Computed values

Compound	Space group	Method	Volume per atom [Å^3/atom]
Ba2NiPaS5	Cmc21, orthorhombic	r2SCAN+rVV10	25.4